{"compound": "HgBa2Ca2Pd3O8", "space_group": "P4/mmm", "method": "revPBE", "density of states within about 0.4 eV of the Fermi level [states/eV per atom]": 0.226}
{"compound": "ordered Hf0.75Zr0.25O2", "space_group": "P1", "system": "-1.5% (001) biaxial strain", "method": "SCAN", "hole mass (harmonic mean over directions) [m_e]": 2.142}